DFT results

With EAM (force field), we obtain for HfGa2-type TiAl2(001) (18.2 Å thick film) a surface energy of 1.09 J/m2.

With WC, we obtain for CoCu(001) (space group No. 10) (12.1 Å thick film) (remark: doubtful: it includes the strain energy of another functional's geometry) a surface energy of 2.31 J/m2.

Calculations on BaCuP(11-20) (space group No. 194) (8.2 Å thick film) with LDA yield a surface energy of 0.86 J/m2.

Calculations on Hf2Nb3(010) (space group No. 69) (4.9 Å thick film) with PBEsol (remark: doubtful: it includes the strain energy of another functional's geometry) yield a surface energy of 2.06 J/m2.

Calculations on the (110) surface of rock-salt RbBr (space group Fm-3m) (7.3 Å film) with LDA yield a surface energy of 0.34 J/m2.

Calculations on MnP-type iridium monosilicide(001) (space group No. 62) (9.4 Å thick film) with PET-MAD-S 1.6 (machine-learned potential) yield a surface energy of 2.16 J/m2.

With PBE, we obtain for WC-type niobium nitride(11-20) (10.3 Å thick film) a surface energy of 2.85 J/m2.

With PBEsol, we obtain for the (010) surface of FeNiB2 (space group Pmc21) (3.9 Å film) a surface energy of 2.89 J/m2.

Calculations on a (11-20)-oriented surface of InN (indium nitride) (5.4 Å thick film) with PBE+D3(BJ) (remark: doubtful: it includes the strain energy of another functional's geometry) yield a surface energy of 1.61 J/m2.

With LDA, we obtain for TaNbRu2(110) (space group No. 123) (4.3 Å thick film) (remark: doubtful: it includes the strain energy of another functional's geometry) a surface energy of 2.89 J/m2.

With PBE, we obtain for the (100) surface of AuGa (space group Pnma) (12.4 Å film) a surface energy of 0.72 J/m2.

Calculations on ZrTaC2(10-10) (space group No. 166) (5.6 Å thick film) with SevenNet-0 (machine-learned potential) yield a surface energy of 3.37 J/m2.

With r²SCAN, we obtain for the (11-20) surface of HgZnSe2 (space group P3m1) (4.1 Å film) a surface energy of 0.18 J/m2.

Calculations on the (100) surface of Fe2Co5 (space group C2/m) (8.1 Å film) with EAM (force field) yield a surface energy of 1.98 J/m2.

With MACE-MPA-0 (machine-learned potential), we obtain for TiCoSi(100) (space group No. 62) (12.2 Å thick film) a surface energy of 2.80 J/m2.

With vdW-DF-C09, we obtain for the (100) surface of SrNi2Ge2 (space group I4/mmm) (6.2 Å film) (remark: doubtful: it includes the strain energy of another functional's geometry) a surface energy of 1.45 J/m2.

With PBEsol, we obtain for RhCo(11-20) (space group No. 187) (5.2 Å thick film) a surface energy of 2.76 J/m2.

With SevenNet-0 (machine-learned potential), we obtain for Ti5CN4(010) (space group No. 71) (8.5 Å thick film) a surface energy of 1.44 J/m2.

Calculations on SrAg4As2(10-11) (space group No. 166) (3.9 Å thick film) with PBE yield a surface energy of 0.71 J/m2.

Calculations on the (001) surface of HfSe2 (space group P21/c) (9.9 Å film) with PBE yield a surface energy of 0.56 J/m2.

Calculations on In2AlAs3(100) (space group No. 119) (10.5 Å thick film) with r2SCAN+D3(BJ) (remark: doubtful: it includes the strain energy of another functional's geometry) yield a surface energy of 0.79 J/m2.

Calculations on a (010)-oriented surface of HfTiO4 (hafnium titanate) (space group No. 18) (5.1 Å thick film) with PBEsol yield a surface energy of 1.20 J/m2.

Calculations on YCu2Ge2(100) (space group No. 139) (8.0 Å thick film) with PBE (remark: doubtful: it includes the strain energy of another functional's geometry) yield a surface energy of 1.35 J/m2.

Calculations on bcc indium(110) (15.8 Å thick film) with r²SCAN yield a surface energy of 0.36 J/m2. Measurements on In (I4/mmm) find a mean surface energy of 0.674 J/m² (high temperature, near melting point).

With WC, we obtain for a (010)-oriented surface of NaCuO2 (sodium cuprate(III)) (space group No. 12) (4.2 Å thick film) (remark: doubtful: it includes the strain energy of another functional's geometry) a surface energy of 2.12 J/m2.

With PET-OMat-S+D3(BJ) (machine-learned potential), we obtain for the (0001) surface of hexagonal LaCl3 (space group P63/m) (4.4 Å film) a surface energy of 0.26 J/m2.

Calculations on TiNi2AuZn2(110) (space group No. 99) (6.3 Å thick film) with PET-OMat-S (machine-learned potential) yield a surface energy of 1.40 J/m2.

With PBEsol, we obtain for the (11-20) surface of NaAuSe (space group P63/mmc) (8.8 Å film) a surface energy of 0.16 J/m2.

With PBE, we obtain for ZrTiSi2(100) (space group No. 11) (5.1 Å thick film) (remark: doubtful: it includes the strain energy of another functional's geometry) a surface energy of 1.79 J/m2.

With PBEsol, we obtain for MgZnSSe(11-20) (space group No. 160) (8.0 Å thick film) a surface energy of 0.46 J/m2.

With PBE, we obtain for zinc-blende magnesium oxide(110) (11.4 Å thick film) a surface energy of 1.32 J/m2. Experimentally, MgO (Fm-3m) has a mean surface energy of 1 J/m² (298 K, in vacuum or inert gas).

With PET-OMat-S (machine-learned potential), we obtain for WNb(010) (space group No. 65) (13.7 Å thick film) a surface energy of 2.59 J/m2.